First-principles data

r2SCAN+U with the gap of HSE06, with independent particles gives V₄O₇F₅ (space group P1, triclinic) a film's extinction coefficient k at 193 nm of 1.33 and a film's refractive index n at 193 nm of 1.80.

DFT-r2SCAN gives the (01-18) surface of Fe6CoGe (space group R-3m) a surface energy of 2.17 J/m².

anisotropic Eliashberg theory in r2SCAN predicts that Ti₄N₅ (space group I4/m, tetragonal) has a superconducting temperature by anisotropic Eliashberg theory in r2SCAN of 15.5 K.

DFT-r2SCAN gives LuScN2 (space group R-3m) a volume of 12.3 Å³ per atom.

DFT-r2SCAN predicts that the (112) surface of NaReO4 (space group I41/a) has a surface energy of 0.23 J/m².

Boltzmann equation in r2SCAN+U, with Bi's mass set to 56 predicts that mullite-type Bi₂Fe₄O₉ (temperature: 300, grain: 50, mass of: Bi, mass: 56.0) has a mean width of the phonons, as a share of their frequency, at 300 K by the Boltzmann equation in r2SCAN+U, with one element's mass changed of 2.78 %, a share of the lattice thermal conductivity that is tunnelling between modes at 300 K by the Boltzmann equation in r2SCAN+U, with one element's mass changed of 14.24 %, a share of the heat-carrying phonons' scattering that is by four-phonon collisions at 300 K by the Boltzmann equation in r2SCAN+U, with one element's mass changed of 13.1 % and a free path beyond which half of the heat is carried at 300 K by the Boltzmann equation in r2SCAN+U, with one element's mass changed of 54.4 nm.

Boltzmann equation in the hybrid HSE06 predicts that ZnMnSi2O6 (space group C2/c) (remark: without scattering by spins) has a ratio of the best direction's lattice thermal conductivity to the worst's at 300 K by the Boltzmann equation in HSE06 of 2.44, a lattice thermal conductivity in its worst direction at 300 K by the Boltzmann equation in HSE06 of 2.68 W/(m K) and a mean lattice thermal conductivity in HSE06 at 300 K of 4 W/(m K).

r2SCAN+rVV10 predicts that Bi₂In₂Se₅ (space group P3̄m1, trigonal) (temperature: 300) has a lattice thermal conductivity along c at 300 K by the Boltzmann equation in r2SCAN of 0.48 W/(m K).